{"compound": "antipolar orthorhombic (Pbca) HfO2 with Tb on 12.5% of the cation sites and compensating vacancies on 3.12% of the O sites", "system": "stress-free, one quasi-random Hf28Tb4O62 cell", "method": "r2SCAN+rVV10", "Bader charge of Tb (average) [e]": 2.20, "Bader charge of Hf (average) [e]": 2.72, "Bader charge of O (average) [e]": -1.37}